Simulation summary

| formula | system | method | remark | (+1/0) charge transition level above the a-InGaZnO4 VBM [eV] |
|---|---|---|---|---|
| an O vacancy with added 2 Cl near the interface of amorphous SiO2 on amorphous InGaZnO4 | 0.8 Å into the amorphous InGaZnO4 from interface 1 | DFT (r2SCAN) | one site in one model; a metastable level in HSE06; includes a wider rearrangement of the stack; the same calculation in HSE06 missed its lab check | 0.25 |